Simulation summary

DFT-HSE06 run on RbWO2F3 (Imma) finished: calculated band gap = 5.79 eV